{"compound": "Ba3CaLa2Nb2O12", "space_group": "Pm", "method": "BLYP", "remark": "doubtful: it includes the strain energy of another functional's geometry", "formation energy per atom [eV/atom]": -3.18}
{"compound": "Hf3Zn3N (hafnium zinc nitride)", "space_group": "Fd-3m", "system": "indium dopant on a hafnium site, 1 out of 12", "method": "r2SCAN", "cell parameter a [Å]": 11.98, "average distance from the dopant site to its 2 nearest neighbors [Å]": 2.459, "volume change per atom [%]": 0.871}
{"compound": "HfNi2B2 (hafnium nickel boride)", "space_group": "I4/mmm", "system": "zirconium dopant on a hafnium site, 1 out of 5", "method": "PBEsol", "DOS near EF (about ±0.4 eV) [states/eV per atom]": 0.545}
{"compound": "zinc-blende ZnS", "space_group": "F-43m", "system": "Se substituting for Zn, 1 in 27", "experiment": "undoped ZnS (cubic, F-43m): band gap 3.68 eV (298 K)", "method": "PBEsol+U", "theoretical largest energy gap near the Fermi level [eV]": 1.295, "theoretical occupied-unoccupied gap [eV]": 1.295}